binary-encounter-Bethe (BEB) theory on Hartree-Fock orbitals with an ωB97M-V threshold predicts that gaseous GeHI3 (name: triiodogermane) (remark: not checked against measurements) has a σ<sub>ion</sub> (total, electron impact, 10 eV) of 0.0916 Å², a σ<sub>ion</sub> (total, electron impact, 12 eV) of 1.74 Å², a σ<sub>ion</sub> (total, electron impact, 15 eV) of 5.37 Å², a σ<sub>ion</sub> (total, electron impact, 20 eV) of 10.3 Å², a σ<sub>ion</sub> (total, electron impact, 30 eV) of 15.8 Å² and a σ<sub>ion</sub> (total, electron impact, 50 eV) of 18.7 Å². binary-encounter-Bethe (BEB) theory on Hartree-Fock orbitals with an ωB97M-V threshold gives gaseous NbBr3 (name: niobium tribromide) (remark: not checked against measurements; Hartree-Fock's electronic state may differ from DFT's) a σ<sub>ion</sub> (total, electron impact, 10 eV) of 0.195 Å², a σ<sub>ion</sub> (total, electron impact, 12 eV) of 0.536 Å², a σ<sub>ion</sub> (total, electron impact, 15 eV) of 3.07 Å², a σ<sub>ion</sub> (total, electron impact, 20 eV) of 7.32 Å², a σ<sub>ion</sub> (total, electron impact, 30 eV) of 12.1 Å² and a σ<sub>ion</sub> (total, electron impact, 50 eV) of 15.4 Å². binary-encounter-Bethe (BEB) theory on Hartree-Fock orbitals with an ωB97M-V threshold predicts that gaseous SiF3(OPh) (name: trifluoro(phenoxy)silane) (remark: not checked against measurements) has a σ<sub>ion</sub> (total, electron impact, 10 eV) of 0.187 Å², a σ<sub>ion</sub> (total, electron impact, 12 eV) of 0.833 Å², a σ<sub>ion</sub> (total, electron impact, 15 eV) of 1.85 Å², a σ<sub>ion</sub> (total, electron impact, 20 eV) of 4.33 Å², a σ<sub>ion</sub> (total, electron impact, 30 eV) of 9.64 Å² and a σ<sub>ion</sub> (total, electron impact, 50 eV) of 15.0 Å². binary-encounter-Bethe (BEB) theory on Hartree-Fock orbitals with an ωB97M-V threshold gives gaseous CoF(CO) (name: carbonylfluorocobalt) (remark: not checked against measurements; Hartree-Fock's electronic state may differ from DFT's) a σ<sub>ion</sub> (total, electron impact, 10 eV) of 0.0408 Å², a σ<sub>ion</sub> (total, electron impact, 12 eV) of 0.162 Å², a σ<sub>ion</sub> (total, electron impact, 15 eV) of 0.330 Å², a σ<sub>ion</sub> (total, electron impact, 20 eV) of 1.18 Å², a σ<sub>ion</sub> (total, electron impact, 30 eV) of 3.04 Å² and a σ<sub>ion</sub> (total, electron impact, 50 eV) of 5.01 Å². binary-encounter-Bethe (BEB) theory on Hartree-Fock orbitals with an ωB97M-V threshold predicts that gaseous AuMe(PMe3) (name: methyl(trimethylphosphine)gold) (remark: not checked against measurements; Hartree-Fock's electronic state may differ from DFT's) has a σ<sub>ion</sub> (total, electron impact, 10 eV) of 0.464 Å², a σ<sub>ion</sub> (total, electron impact, 12 eV) of 1.27 Å², a σ<sub>ion</sub> (total, electron impact, 15 eV) of 3.32 Å², a σ<sub>ion</sub> (total, electron impact, 20 eV) of 7.91 Å², a σ<sub>ion</sub> (total, electron impact, 30 eV) of 14.6 Å² and a σ<sub>ion</sub> (total, electron impact, 50 eV) of 20.1 Å². binary-encounter-Bethe (BEB) theory on Hartree-Fock orbitals with an ωB97M-V threshold gives gaseous WF3Cl (name: chlorotrifluorotungsten) (remark: not checked against measurements; Hartree-Fock's electronic state may differ from DFT's; a ground state's spin is unsure) a σ<sub>ion</sub> (total, electron impact, 10 eV) of 0.0519 Å², a σ<sub>ion</sub> (total, electron impact, 12 eV) of 0.300 Å², a σ<sub>ion</sub> (total, electron impact, 15 eV) of 0.765 Å², a σ<sub>ion</sub> (total, electron impact, 20 eV) of 2.16 Å², a σ<sub>ion</sub> (total, electron impact, 30 eV) of 5.12 Å² and a σ<sub>ion</sub> (total, electron impact, 50 eV) of 8.02 Å². binary-encounter-Bethe (BEB) theory on Hartree-Fock orbitals with an ωB97M-V threshold gives gaseous ZnBrI (name: bromoiodozinc) (remark: not checked against measurements) a σ<sub>ion</sub> (total, electron impact, 10 eV) of 0.0154 Å², a σ<sub>ion</sub> (total, electron impact, 12 eV) of 0.931 Å², a σ<sub>ion</sub> (total, electron impact, 15 eV) of 3.21 Å², a σ<sub>ion</sub> (total, electron impact, 20 eV) of 6.24 Å², a σ<sub>ion</sub> (total, electron impact, 30 eV) of 9.51 Å² and a σ<sub>ion</sub> (total, electron impact, 50 eV) of 11.6 Å². binary-encounter-Bethe (BEB) theory on Hartree-Fock orbitals with an ωB97M-V threshold gives gaseous Co(SiCl3)(CO)3 (name: tricarbonyl(trichlorosilyl)cobalt) (remark: not checked against measurements; its ionization threshold is unsure; Hartree-Fock's electronic state may differ from DFT's) a σ<sub>ion</sub> (total, electron impact, 10 eV) of 0.350 Å², a σ<sub>ion</sub> (total, electron impact, 12 eV) of 0.748 Å², a σ<sub>ion</sub> (total, electron impact, 15 eV) of 2.16 Å², a σ<sub>ion</sub> (total, electron impact, 20 eV) of 5.70 Å², a σ<sub>ion</sub> (total, electron impact, 30 eV) of 12.2 Å² and a σ<sub>ion</sub> (total, electron impact, 50 eV) of 18.4 Å². binary-encounter-Bethe (BEB) theory on Hartree-Fock orbitals with an ωB97M-V threshold predicts that gaseous AlCl(NMe2)2 (name: chlorobis(dimethylamido)aluminium) (remark: not checked against measurements) has a σ<sub>ion</sub> (total, electron impact, 10 eV) of 0.330 Å², a σ<sub>ion</sub> (total, electron impact, 12 eV) of 0.936 Å², a σ<sub>ion</sub> (total, electron impact, 15 eV) of 2.68 Å², a σ<sub>ion</sub> (total, electron impact, 20 eV) of 7.21 Å², a σ<sub>ion</sub> (total, electron impact, 30 eV) of 14.0 Å² and a σ<sub>ion</sub> (total, electron impact, 50 eV) of 19.7 Å². binary-encounter-Bethe (BEB) theory on Hartree-Fock orbitals with an ωB97M-V threshold predicts that gaseous AlMe3 (name: trimethylaluminium (TMA)) (remark: not checked against measurements) has a σ<sub>ion</sub> (total, electron impact, 10 eV) of 0.0606 Å², a σ<sub>ion</sub> (total, electron impact, 12 eV) of 0.683 Å², a σ<sub>ion</sub> (total, electron impact, 15 eV) of 1.83 Å², a σ<sub>ion</sub> (total, electron impact, 20 eV) of 5.02 Å², a σ<sub>ion</sub> (total, electron impact, 30 eV) of 9.10 Å² and a σ<sub>ion</sub> (total, electron impact, 50 eV) of 12.1 Å². binary-encounter-Bethe (BEB) theory on Hartree-Fock orbitals with an ωB97M-V threshold predicts that gaseous SiHMeCl (name: chlorohydrido(methyl)silicon) (remark: not checked against measurements) has a σ<sub>ion</sub> (total, electron impact, 10 eV) of 0.283 Å², a σ<sub>ion</sub> (total, electron impact, 12 eV) of 0.572 Å², a σ<sub>ion</sub> (total, electron impact, 15 eV) of 1.56 Å², a σ<sub>ion</sub> (total, electron impact, 20 eV) of 3.89 Å², a σ<sub>ion</sub> (total, electron impact, 30 eV) of 7.06 Å² and a σ<sub>ion</sub> (total, electron impact, 50 eV) of 9.41 Å². binary-encounter-Bethe (BEB) theory on Hartree-Fock orbitals with an ωB97M-V threshold predicts that gaseous InMe2(OiPr) (name: isopropoxodimethylindium) (remark: not checked against measurements) has a σ<sub>ion</sub> (total, electron impact, 10 eV) of 0.173 Å², a σ<sub>ion</sub> (total, electron impact, 12 eV) of 0.730 Å², a σ<sub>ion</sub> (total, electron impact, 15 eV) of 2.20 Å², a σ<sub>ion</sub> (total, electron impact, 20 eV) of 6.45 Å², a σ<sub>ion</sub> (total, electron impact, 30 eV) of 12.6 Å² and a σ<sub>ion</sub> (total, electron impact, 50 eV) of 18.1 Å². binary-encounter-Bethe (BEB) theory on Hartree-Fock orbitals with an ωB97M-V threshold predicts that gaseous nPrCHO (name: butanal) (remark: not checked against measurements) has a σ<sub>ion</sub> (total, electron impact, 10 eV) of 0.00859 Å², a σ<sub>ion</sub> (total, electron impact, 12 eV) of 0.205 Å², a σ<sub>ion</sub> (total, electron impact, 15 eV) of 0.860 Å², a σ<sub>ion</sub> (total, electron impact, 20 eV) of 3.02 Å², a σ<sub>ion</sub> (total, electron impact, 30 eV) of 6.72 Å² and a σ<sub>ion</sub> (total, electron impact, 50 eV) of 10.1 Å². binary-encounter-Bethe (BEB) theory on Hartree-Fock orbitals with an ωB97M-V threshold gives gaseous NO (name: nitric oxide) (remark: not checked against measurements) a σ<sub>ion</sub> (total, electron impact, 10 eV) of 0.00532 Å², a σ<sub>ion</sub> (total, electron impact, 12 eV) of 0.0871 Å², a σ<sub>ion</sub> (total, electron impact, 15 eV) of 0.205 Å², a σ<sub>ion</sub> (total, electron impact, 20 eV) of 0.487 Å², a σ<sub>ion</sub> (total, electron impact, 30 eV) of 1.30 Å² and a σ<sub>ion</sub> (total, electron impact, 50 eV) of 2.22 Å². binary-encounter-Bethe (BEB) theory on Hartree-Fock orbitals with an ωB97M-V threshold gives gaseous Cu(hfac)(vtms) (name: (hexafluoroacetylacetonato)(vinyltrimethylsilane)copper) (remark: not checked against measurements; its ionization threshold is unsure; Hartree-Fock's electronic state may differ from DFT's) a σ<sub>ion</sub> (total, electron impact, 10 eV) of 0.152 Å², a σ<sub>ion</sub> (total, electron impact, 12 eV) of 0.518 Å², a σ<sub>ion</sub> (total, electron impact, 15 eV) of 1.91 Å², a σ<sub>ion</sub> (total, electron impact, 20 eV) of 6.54 Å², a σ<sub>ion</sub> (total, electron impact, 30 eV) of 16.3 Å² and a σ<sub>ion</sub> (total, electron impact, 50 eV) of 26.8 Å². binary-encounter-Bethe (BEB) theory on Hartree-Fock orbitals with an ωB97M-V threshold predicts that gaseous CCl3I (name: trichloroiodomethane) (remark: not checked against measurements) has a σ<sub>ion</sub> (total, electron impact, 10 eV) of 0.0709 Å², a σ<sub>ion</sub> (total, electron impact, 12 eV) of 0.885 Å², a σ<sub>ion</sub> (total, electron impact, 15 eV) of 2.93 Å², a σ<sub>ion</sub> (total, electron impact, 20 eV) of 6.65 Å², a σ<sub>ion</sub> (total, electron impact, 30 eV) of 11.6 Å² and a σ<sub>ion</sub> (total, electron impact, 50 eV) of 15.2 Å². binary-encounter-Bethe (BEB) theory on Hartree-Fock orbitals with an ωB97M-V threshold predicts that gaseous VI2 (name: vanadium diiodide) (remark: not checked against measurements; its ionization threshold is unsure; Hartree-Fock's electronic state may differ from DFT's) has a σ<sub>ion</sub> (total, electron impact, 10 eV) of 0.657 Å², a σ<sub>ion</sub> (total, electron impact, 12 eV) of 2.68 Å², a σ<sub>ion</sub> (total, electron impact, 15 eV) of 5.84 Å², a σ<sub>ion</sub> (total, electron impact, 20 eV) of 9.61 Å², a σ<sub>ion</sub> (total, electron impact, 30 eV) of 13.4 Å² and a σ<sub>ion</sub> (total, electron impact, 50 eV) of 15.1 Å². binary-encounter-Bethe (BEB) theory on Hartree-Fock orbitals with an ωB97M-V threshold predicts that gaseous OsI4 (name: osmium tetraiodide) (remark: not checked against measurements; Hartree-Fock's electronic state may differ from DFT's) has a σ<sub>ion</sub> (total, electron impact, 10 eV) of 0.838 Å², a σ<sub>ion</sub> (total, electron impact, 12 eV) of 2.89 Å², a σ<sub>ion</sub> (total, electron impact, 15 eV) of 7.33 Å², a σ<sub>ion</sub> (total, electron impact, 20 eV) of 13.8 Å², a σ<sub>ion</sub> (total, electron impact, 30 eV) of 20.9 Å² and a σ<sub>ion</sub> (total, electron impact, 50 eV) of 25.1 Å². binary-encounter-Bethe (BEB) theory on Hartree-Fock orbitals with an ωB97M-V threshold gives gaseous Si(NH2)(OMe) (name: amido(methoxo)silicon) (remark: not checked against measurements) a σ<sub>ion</sub> (total, electron impact, 10 eV) of 0.240 Å², a σ<sub>ion</sub> (total, electron impact, 12 eV) of 0.750 Å², a σ<sub>ion</sub> (total, electron impact, 15 eV) of 1.79 Å², a σ<sub>ion</sub> (total, electron impact, 20 eV) of 3.72 Å², a σ<sub>ion</sub> (total, electron impact, 30 eV) of 6.77 Å² and a σ<sub>ion</sub> (total, electron impact, 50 eV) of 9.32 Å². binary-encounter-Bethe (BEB) theory on Hartree-Fock orbitals with an ωB97M-V threshold predicts that gaseous WO2(NMe2)2 (name: bis(dimethylamido)dioxotungsten) (remark: not checked against measurements; Hartree-Fock's electronic state may differ from DFT's) has a σ<sub>ion</sub> (total, electron impact, 10 eV) of 0.251 Å², a σ<sub>ion</sub> (total, electron impact, 12 eV) of 0.648 Å², a σ<sub>ion</sub> (total, electron impact, 15 eV) of 1.84 Å², a σ<sub>ion</sub> (total, electron impact, 20 eV) of 5.90 Å², a σ<sub>ion</sub> (total, electron impact, 30 eV) of 12.7 Å² and a σ<sub>ion</sub> (total, electron impact, 50 eV) of 18.9 Å². binary-encounter-Bethe (BEB) theory on Hartree-Fock orbitals with an ωB97M-V threshold predicts that gaseous MoCl4(OMe) (name: tetrachloro(methoxo)molybdenum) (remark: not checked against measurements; its ionization threshold is unsure; Hartree-Fock's electronic state may differ from DFT's) has a σ<sub>ion</sub> (total, electron impact, 10 eV) of 0.0738 Å², a σ<sub>ion</sub> (total, electron impact, 12 eV) of 0.279 Å², a σ<sub>ion</sub> (total, electron impact, 15 eV) of 2.07 Å², a σ<sub>ion</sub> (total, electron impact, 20 eV) of 6.56 Å², a σ<sub>ion</sub> (total, electron impact, 30 eV) of 13.0 Å² and a σ<sub>ion</sub> (total, electron impact, 50 eV) of 18.5 Å². binary-encounter-Bethe (BEB) theory on Hartree-Fock orbitals with an ωB97M-V threshold predicts that gaseous norbornadiene (name: bicyclo[2.2.1]hepta-2,5-diene) (remark: not checked against measurements) has a σ<sub>ion</sub> (total, electron impact, 10 eV) of 0.294 Å², a σ<sub>ion</sub> (total, electron impact, 12 eV) of 0.961 Å², a σ<sub>ion</sub> (total, electron impact, 15 eV) of 2.45 Å², a σ<sub>ion</sub> (total, electron impact, 20 eV) of 5.59 Å², a σ<sub>ion</sub> (total, electron impact, 30 eV) of 10.5 Å² and a σ<sub>ion</sub> (total, electron impact, 50 eV) of 14.7 Å². binary-encounter-Bethe (BEB) theory on Hartree-Fock orbitals with an ωB97M-V threshold gives gaseous MoBr(CO) (name: bromo(carbonyl)molybdenum) (remark: not checked against measurements; Hartree-Fock's electronic state may differ from DFT's) a σ<sub>ion</sub> (total, electron impact, 10 eV) of 0.287 Å², a σ<sub>ion</sub> (total, electron impact, 12 eV) of 1.21 Å², a σ<sub>ion</sub> (total, electron impact, 15 eV) of 3.19 Å², a σ<sub>ion</sub> (total, electron impact, 20 eV) of 5.76 Å², a σ<sub>ion</sub> (total, electron impact, 30 eV) of 9.11 Å² and a σ<sub>ion</sub> (total, electron impact, 50 eV) of 11.5 Å². binary-encounter-Bethe (BEB) theory on Hartree-Fock orbitals with an ωB97M-V threshold gives gaseous MgMe(OH) (name: hydroxo(methyl)magnesium) (remark: not checked against measurements) a σ<sub>ion</sub> (total, electron impact, 10 eV) of 0.0271 Å², a σ<sub>ion</sub> (total, electron impact, 12 eV) of 0.366 Å², a σ<sub>ion</sub> (total, electron impact, 15 eV) of 1.32 Å², a σ<sub>ion</sub> (total, electron impact, 20 eV) of 3.13 Å², a σ<sub>ion</sub> (total, electron impact, 30 eV) of 5.49 Å² and a σ<sub>ion</sub> (total, electron impact, 50 eV) of 7.30 Å².